Calculated properties

r²SCAN+U run on LiMnFeF₆ (space group #150) finished: density = 3.72 g/cm³, energy above competing phases = 12 meV/atom
r²SCAN run on SrCuBi (space group #194) finished: density = 7.20 g/cm³, energy above competing phases = 36 meV/atom, cohesive energy = 3.30 eV/atom, states at Fermi level = 0.01 per eV per atom
rev-vdW-DF2 run on 3R-NbS₂ (space group #160) finished: density = 4.51 g/cm³, energy above competing phases = 10 meV/atom, states at Fermi level = 0.94 per eV per atom [measured: density = 4.4 g/cm³ (rhombohedral, 298 K)]
r²SCAN run on EuGd₂Te₄ (space group #62) finished: density = 6.67 g/cm³, energy above competing phases = 13 meV/atom, cohesive energy = 4.49 eV/atom
r²SCAN+U run on Rb2VO3 (space group Cmcm) finished: density = 4.39 g/cm³, energy above competing phases = 20 meV/atom
r²SCAN+rVV10 run on LiLu2Te3 (space group C2/m) finished: density = 7.59 g/cm³, energy above competing phases = 9 meV/atom, cohesive energy = 4.44 eV/atom, states at Fermi level = 0.36 per eV per atom
r²SCAN+rVV10 run on Be₂Si₂As₃P (space group #5) finished: density = 3.76 g/cm³, energy above competing phases = 3 meV/atom, cohesive energy = 4.10 eV/atom
r²SCAN+rVV10 run on MgCd₂Te₃ (space group #9) finished: density = 5.12 g/cm³, energy above competing phases = 2 meV/atom, cohesive energy = 2.68 eV/atom
r²SCAN run on Ca3Ag3SiP2 (space group P-62m) finished: density = 4.92 g/cm³, energy above competing phases = 22 meV/atom, cohesive energy = 3.66 eV/atom, states at Fermi level = 0.23 per eV per atom
r²SCAN+rVV10 run on Bi₄CdSe₇ (space group #11) finished: density = 7.42 g/cm³, energy above competing phases = 9 meV/atom, cohesive energy = 3.01 eV/atom
r²SCAN+rVV10 run on CsSnSe₃ (space group #2) finished: density = 4.80 g/cm³, energy above competing phases = -15 meV/atom, cohesive energy = 3.29 eV/atom [measured: density = 4.762 g/cm³ (triclinic, single crystal, X-ray density)]
r²SCAN run on La₂Ni₄ZnSi₃ (space group #115) finished: density = 6.76 g/cm³, energy above competing phases = 6 meV/atom, cohesive energy = 4.87 eV/atom, states at Fermi level = 0.55 per eV per atom
r²SCAN+rVV10 run on Na5Nd4Ge4O16F (space group I-4) finished: density = 5.12 g/cm³, energy above competing phases = -5 meV/atom
r²SCAN run on LuPt₂B (space group #180) finished: density = 15.13 g/cm³, energy above competing phases = -80 meV/atom, cohesive energy = 6.52 eV/atom, states at Fermi level = 0.18 per eV per atom
r²SCAN run on InAl₂F₉ (space group #165) finished: density = 3.98 g/cm³, energy above competing phases = 11 meV/atom, cohesive energy = 4.96 eV/atom
r²SCAN run on Ra₂BaO₃ (space group #164) finished: density = 7.75 g/cm³, energy above competing phases = 4 meV/atom, cohesive energy = 4.85 eV/atom